Simulation summary

## gas-phase reaction AlMe2(OiPr) + H2O → AlMe2(OH) + iPrOH
transition-state theory on PBE0-D3(BJ) results
remark: not checked against measurements; the saddle lies below the separated products; the reactants first form a complex; the barrier from the reactants' complex may be much higher
log10 of the pseudo-first-order rate constant in s⁻¹ at 100 Pa of co-reactant and 400 °C: 6.5

## isolated neutral S–Ru diatomic system, lowest state identified, negative values mean the ruthenium end is negative
scalar-relativistic r2SCAN results
net electric dipole at a pair distance of 1.2 Å: -0.02 D
net electric dipole at a pair distance of 1.3 Å: -0.42 D
net electric dipole at a pair distance of 1.4 Å: -0.01 D
net electric dipole at a pair distance of 1.5 Å: 0.32 D
net electric dipole at a pair distance of 1.6 Å: 1.70 D
net electric dipole at a pair distance of 1.8 Å: 2.45 D

## zinc blende AlN with Cr on 50% of the cation sites, stress-free, one quasi-random Al24Cr24N48 cell
r2SCAN+rVV10 results
remark: an electronic state is unsure
CN_eff(Al): 4.0
mean bond distance of Al to its bonded neighbours: 1.886 angstrom
CN_eff(Cr): 4.0
mean bond distance of Cr to its bonded neighbours: 1.937 angstrom
CN_eff(N): 4.0
mean bond distance of N to its bonded neighbours: 1.909 angstrom

## near-interfacial V_O defect containing 2 added H atoms, a-Al2O3 on a-SiO2, 2.1 Å deep in a-Al2O3, measured from interface 1
r²SCAN results
remark: one site in one model; an unsure charge correction; a lower structure may be missing; the passivant doesn't stay bonded at the defect; not checked against measurements
dissociation energy into 2 separate interstitial H atoms 2.1 Å into amorphous Al2O3 (positive if bound), Fermi level at the valence band maximum of amorphous Al2O3: -0.64 eV

## BrF3 adsorbed on the hydroxylated α-Al2O3 (0001) surface (15.3 bridging OH nm⁻²), non-dissociative adsorption, θ = 0.73 nm⁻²
RPBE-D3//r2SCAN+rVV10 results
remark: not checked against measurements
E_ads (negative for stable adsorption): -1.44 eV

## a single Cu adatom on Ru(0001) under 3% of biaxial tension
r2SCAN+rVV10 results
nearest-neighbor Ru distance at the lowest-energy site: 2.48 angstrom
vertical adatom height in the most favourable adsorption site, referenced to the clean surface's outermost atom: 1.80 angstrom
Bader charge at the preferred adsorption site: 0.03 e
Hirshfeld spin moment (absolute value) of the adsorbed atom at its global-minimum adsorption site: 0.00 Bohr magnetons
ΔE(hcp − fcc): -0.089 eV

## bixbyite In2O3 (Ia-3), P on O's site, in the growth that favours it most, with chemical potentials relative to the elements of -1.35 eV for P and -3.07 eV for O
r2SCAN with HSE06 band edges results
remark: an unsure finite-size correction; not checked against measurements
formation energy in the +5 charge state with the Fermi level at the valence band maximum: -6.90 eV
formation energy in the +4 charge state with the Fermi level at the valence band maximum: -4.89 eV
formation energy in the +3 charge state with the Fermi level at the valence band maximum: -3.17 eV

## amorphous In-Ga-Zn oxide (In:Ga:Zn = 1:3:2), O atom (bonded to 2 Ga and 2 Zn; 2.92 Å from the defect) at an O vacancy holding two H (charge +2; as one H on metal and a hydroxyl; the missing O was bonded to 1 In, 1 Ga and 2 Zn; nearest metals Ga at 1.7 Å, Zn at 2.1 Å, Zn at 2.3 Å, In at 2.8 Å and Ga at 3.5 Å)
r²SCAN results
remark: not checked against measurements; a learned potential made the glass; without the cell's charged background, about 0.2 eV higher per unit of positive charge; with the core hole its sign may differ
O 1s binding energy shift in the initial-state approximation, relative to the O mean in the pristine film: 0.98 eV
initial-state contribution to the O 1s binding energy shift, referenced to the same atom with no defect present: 0.04 eV

## gas-phase reaction Nb(nPr)Cl4 → NbCl4 + nPr
a collision-limit estimate on ωB97M-V//PBE0-D3(BJ) results
remark: not checked against measurements
log₁₀ of the upper-bound high-pressure-limit rate coefficient in s⁻¹ at 200 °C: 3.9
log₁₀ of the upper-bound high-pressure-limit rate coefficient in s⁻¹ at 300 °C: 6.7
log₁₀ of the upper-bound high-pressure-limit rate coefficient in s⁻¹ at 400 °C: 8.7

## Ta (Im-3m), v_Ta
RPBE + defect scattering theory results
dilute-limit defect resistivity per at.%: 6.47 μΩ cm per at.%

## gaseous SiHF⁻, doublet, anion of: fluorosilylene
ωB97X-D3(BJ) results
r(Si-H): 1.558 angstrom
r(Si-F): 1.701 angstrom
∠F–Si–H: 96 °

## ZrSi (Cmcm), 0.2 at% Si above stoichiometry
r2SCAN + transition-state theory with r2SCAN vibrations results
remark: this method missed its lab check on diffusion in compounds; a lower path may exist
Ea of the net-transport (non-tracer) diffusivity of Si along a at 300 °C: 3.15 eV
base-10 logarithm of the net-transport diffusion coefficient of silicon along [100], as distinct from its tracer value, in cm²/s at 100 °C: -48.5
base-10 logarithm of the net-transport diffusion coefficient of silicon along [100], as distinct from its tracer value, in cm²/s at 300 °C: -33.7
base-10 logarithm of the net-transport diffusion coefficient of silicon along [100], as distinct from its tracer value, in cm²/s at 400 °C: -29.5
a-axis diffusion prefactor D0 for net transport of silicon, not tracer: 1e-06 cm²/s
ΔV* for Si diffusion ∥ a (net transport, not tracer): 1.04 atomic volumes

## zirconium-alloyed rutile TiO2 containing 3 Zr in place of Ti per 8 formula units, single SQS, relaxed to zero stress, space group Cm, ideal rutile axes a ≤ b, single domain, 0 K, constant strain
LDA results
remark: the same calculation in r2SCAN+rVV10 missed its lab check; the cell is polar, so this may be a frozen ferroelectric's response; undoped rutile TiO2 comes out much too soft
average total (electronic + ionic) dielectric constant: 162
a-axis static dielectric constant: 203
εb(0): 194
static permittivity parallel to the c axis: 88.2

## SiGe (F-43m) with B on 3.12% of the Ge sites (7.3×10²⁰ cm⁻³), ordered alloy, periodic array of neutral dopants, at the undoped r2SCAN lattice, no spin-orbit coupling
TASK on r2SCAN geometries results
remark: the same calculation in HSE06 missed its lab check
hole optical mass from rigid-band filling of the pure host to the same carrier concentration: 0.293 m₀
unscreened plasmon energy of the undoped host at matched hole density in the rigid-band approximation (RBA): 1.86 eV

## Y3Al5O12 garnet, Zn_Y
r²SCAN results
nearest-neighbour Zn–O distance, charge state 0: 2.06 angstrom
off-center displacement of Zn (charge state 0): 0.55 angstrom

## pristine am-InGaZnO4 surface, intact adsorbed hexafluoroacetylacetone (enol), surface concentration Γ = 0.86 nm⁻²
r2SCAN on r2SCAN+rVV10 geometries results
remark: one small patch, and a learned potential made the glass; at best metastable, as a reacted form is lower; a bond of the surface opens
ΔE_vac (adsorbate-covered minus adsorbate-free surface): 0.04 eV

## O_i defect in amorphous In-Ga-Zn oxide, cation ratio In:Ga:Zn = 2:3:1, peroxide configuration when the defect charge is 0, one O coordinated to Ga at 1.93 and 1.96 Å, the other to Ga at 2.00 and 2.07 Å, Fermi energy at the conduction band edge, relative to ½O2
HSE06 results
remark: a learned potential made the glass; not checked against measurements, and a related check on crystals missed; one site in one model
formation energy in charge state 0: 1.02 eV

## homogeneous gas reaction IrH(CO)4 + SiH2 → Ir(SiH3)(CO)4 (bond insertion)
PBE0-D3(BJ) on a saddle from the learned potential OrbMol-v2 results
remark: not checked against measurements; DFT didn't confirm this saddle
Eel(TS) − ΣE_el(isolated reactants) for the singlet path: -22.0 kJ/mol

## TiN (Fm-3m), Pd_Ti, chemical potentials bounded by the elemental phases or spontaneous vacancy formation, competing compounds not considered
r²SCAN results
remark: not checked against measurements
Pd impurity formation energy in the Ti-rich limit, referenced to bulk Pd: 5.29 eV
Pd impurity formation energy in the N-rich limit, referenced to bulk Pd: 3.07 eV

## surface decomposition of AlHI* to AlH* + I* on the Al termination of θ-CuAl2(001)
RPBE//rev-vdW-DF2 results
remark: this method puts whole depositions too far uphill
reaction energy at infinite separation of the adsorbed species: -0.03 eV

## Ga2O3 in the amorphous phase, O atom (bonded to 3 Ga at 1.88 to 1.90 Å), defect-free quenched configuration #4
LAK on r2SCAN geometries results
remark: such values missed their lab check; a learned potential made the glass
¹⁷O NMR quadrupolar coupling parameter C_Q: 5.45 MHz

## In-Ga-Zn oxide (amorphous, 2:1:1 metal atomic ratio), O atom (bonded to 2 In and 1 Ga at 1.87 to 2.19 Å), defect-free quenched configuration #2
r²SCAN results
remark: such values missed their lab check; a learned potential made the glass
¹⁷O NMR quadrupolar coupling parameter C_Q: 5.43 MHz
EFG asymmetry parameter η: 0.46

## clean Mo(110), bis(tert-butylimido)bis(dimethylamido)molybdenum adsorbed on a full inhibitor layer of 3-hexyne (bound by hexyne → C6H9* + ½ H2; 3.3 per nm²), less one molecule per cell,, supercell area of 1.54 nm²
optB88-vdW//r2SCAN+rVV10 results
remark: not checked against measurements
E_ads of the molecule (negative = bound): -1.17 eV

## the gas-phase dissociation HNEtMe → CH3NHCHCH3 + H, parent molecule: ethylmethylamine
CCSD(T)//ωB97X-D3(BJ) results
remark: not checked against measurements
D_0: 3.88 eV